Simulation summary

Zn3Al (#221) by HSE06 hybrid DFT -> bulk modulus B0 73 GPa
Ca2MoO5 (#5), at 9 GPa by DFT (PBEsol) -> volume per atom 13.4 Å³ per atom
Sr4CdHgAs4 (#8) by r2SCAN+D4+SOC -> harmonic mean of the directional hole effective masses 0.232 m_e
V2Ni2PtPd (Pmm2) by r2SCAN meta-GGA -> lowest zone-centre optic mode frequency (negative when imaginary) 77.63 cm⁻¹